Simulation summary

We ran DFT (r2SCAN) on tetragonal Sr16Y8Ta7VO48 (space group I4/m) and found that its magnetic moment is 0.00 μB/atom.